Simulation summary

Within r2SCAN+rVV10, Ba2SrAl2Sb4 in C2/m is found to have a Fermi-level DOS including spin-orbit effects of 0.009 per eV per atom. PtRuZrMg in #216 was studied in DFT-r2SCAN, where its Fermi-level DOS including spin-orbit effects equals 0.13 per eV per atom and its cohesive energy including spin-orbit coupling equals 5.39 eV per atom. Within r2SCAN+rVV10, BiIrSr₂N in #123 is found to have a Fermi-level DOS including spin-orbit effects of 0.40 per eV per atom. SnPd₁₄Ti in #123 was studied in DFT-r2SCAN, where its Fermi-level DOS including spin-orbit effects equals 0.87 per eV per atom.